DFT results

Within r2SCAN+rVV10, a loss peak (mostly the O-H stretch of hydrogen-bonded OH bonded to two Al and Hf) in the infrared difference spectrum (after less before, reacting groups only, field normal to the surface, 20 cm-1 line width) of the step O-H* + O-Hf(OH)3* → (O)2Hf(OH)2* + H2O (earlier: HfCl4 binds at O-H and loses Cl as HCl, then H2O replaces the grafted group's Cl with OH, releasing HCl (three times)) on hydroxylated α-Al₂O₃(0001) surface with 15.3 bridging OH groups per nm² (in-plane cell area of 1.4 nm²) (remark: not checked against measurements; the product may have lower forms) is found to have an IIR lost per cell (one line of equal height) of 2.6 km/mol. Within r2SCAN+rVV10, a loss peak (mostly the symmetric C-H stretch of CH3 bonded to N) in the infrared difference spectrum (after less before, reacting groups only, field normal to the surface, 20 cm-1 line width) of the step O-Mo(NMe2)3* → O-MoH(NMe2)2* + MeN=CH2 (earlier: Mo(NMe2)4 binds at O-H and loses NMe2 as HNMe2) on α-cristobalite SiO₂(101) slab bearing 4.9 single silanols (≡Si-OH) per square nanometer of surface (in-plane cell area of 1.6 nm²) (remark: not checked against measurements; the product may have lower forms) is found to have an IIR lost per cell (one line of equal height) of 240 km/mol.